Computed values

crystal	system	theory	remark	BE(Ge 3d5/2) relative to E_vac of the surface prior to adsorption (single-line experimental calibration) [eV]	ΔEB(Ge 3d5/2) relative to the substrate line [eV]
Ge(100)-(2×1), with one OH and one H on each dimer, and every OH on the same side of the row	surface Ge atom (bonded to H and 2 Ge, and to F of the adsorbate; 1.6 Å below the adsorbate-free surface's top heavy atom) beside reacted ClF3 (split into ClF (with no bond to the surface) and 2 × F (on Ge)), coverage 0.78 per nm²	PBEsol ΔSCF on r²SCAN+rVV10 geometries	a 3p hole stands in for the 3d one; other products may be lower	34.50	0.63